SiH3CH3 adsorbate on the Si termination of NbSi2(10-12) with an existing CH3O adlayer (7.8 CH3O nm⁻²), 1.53 nm² cell
functional: rev-vdW-DF2
remark: the surface itself rearranges; an adsorbed state may be short-lived
carbon–hydrogen bond length in the adsorbate: 1.10 Å
carbon–silicon bond length in the adsorbate: 1.88 Å
r_max(Si–H), adsorbate-internal bonds: 1.50 Å